Computed values

Crystal & Space group & Functional & Result \\
\hline
trigonal Hf2W7 & P-3m1 & r²SCAN & a 4.563 Å; c 8.366 Å; ρ_calc 18.09 g/cm³; mean nearest-neighbour (NN) spacing 2.725 Å; shortest center-to-vertex distance in the Hf coordination polyhedron 2.785 Å; distance from hafnium to the furthest atom in its first coordination sphere 3.220 Å \\
hexagonal AuSi & P63/mmc & PBEsol & elastic modulus C13 87.66 GPa; elastic modulus C33 241.9 GPa; elastic modulus C44 12.87 GPa; Poisson's ratio (Hill) 0.419; longitudinal sound velocity vl (polycrystalline) 3.788 km s⁻¹; vt (polycrystal) 1.413 km s⁻¹ \\